Calculated properties

## orthorhombic zinc tin nitride (Pna21)
an optimally tuned hybrid (PBE-based, with a spin-orbit correction) results
computed difference between the minimum direct gap and the fundamental gap with the optimally tuned hybrid functional: 0.00 eV

## PdBaSi2 (Pmmn)
r²SCAN results
heat of formation: -0.63 eV/atom

## Sc2SbTe (R-3m)
r²SCAN+rVV10 results
cell volume per atom: 25.2 Å3/atom

## AlLu3O6 (Cmc21)
r²SCAN+rVV10 results
heat of formation: -3.77 eV/atom

## Fe2Ba3Ge4O14 (C2)
r²SCAN+U results
crystallographic density D_x: 5.17 g cm⁻³
ΔE vs. competing phases: 4 meV per atom

## AlHgLa (C2/m)
r²SCAN results
cell volume per atom: 25.3 Å3/atom

## InMnAgTe3 (51-2) surface (Cm)
r²SCAN results
surface energy per unit area: 0.33 J/m2

## Mg6Se5S (C2/m)
r²SCAN results
heat of formation: -1.49 eV/atom

## Re2MgBa3O9 (11-20) surface (P-3m1)
r²SCAN results
surface energy per unit area: 1.16 J/m2

## TaLaNaKO5 (P4/nmm)
HSE06 results
computed smallest direct band-gap energy E_g,dir: 5.22 eV

## FeTaB (P-62m)
r²SCAN results
√⟨v_F²⟩: 2.37 10⁵ m/s
plasma frequency along the a axis: 1.79 eV
plasma frequency for light polarized along b: 1.79 eV
ħω_p,c: 3.14 eV

## HfNi5 (F-43m)
r²SCAN, at 300 K with vibrations results
r2SCAN volume at 300 K including vibrational effects: 12.21 Å3/atom